a single Cl adatom on monolayer 1T-ZrS2 by transition-state theory on HSE06//r²SCAN+rVV10 (remark: the same calculation in r2SCAN+rVV10 missed its lab check on barriers; the prefactor is assumed, and may be tenfold off) → surface-diffusion hop rate per path, lowest-barrier direction, 25 °C 1.1e+09 s⁻¹, surface-diffusion hop rate per path, lowest-barrier direction, 100 °C 7.8e+09 s⁻¹, surface-diffusion hop rate per path, lowest-barrier direction, 250 °C 7.9e+10 s⁻¹, surface-diffusion hop rate per path, lowest-barrier direction, 400 °C 3.1e+11 s⁻¹
o-hafnium(IV) oxide (space group Pca2$_1$), N–N complex (N$_{\mathrm{O}}$–N$_{\mathrm{O}}$), charge +1, spin 1/2, on the O site with 3 Hf at a mean 2.10 Å and the O site with 3 Hf at a mean 2.10 Å, about C1 symmetry, nucleus: Hf with 5 O at 2.03 to 2.19 Å and 2 N at 2.05 to 2.19 Å, 2.05 Å from the atom with the most spin by PBEsol on HSE06 geometries (remark: the electron may be partly the host's own) → Voronoi spin population of the atom 0.004 electrons